DFT results

[r2SCAN on HSE06 geometries] rutile GeO2 in P42/mnm, N on O's site next to N on O's site, charge +1, spin 1/2, about C1 symmetry, nucleus: Ge with 5 O at 1.87 to 1.89 Å and 1 N at 2.08 Å, 3.11 Å from the atom with the most spin (remark: this charge is never the stable one; the sign means little, as η is near 1): quadrupole coupling eQVzz/h of ⁷³Ge = 18.0 MHz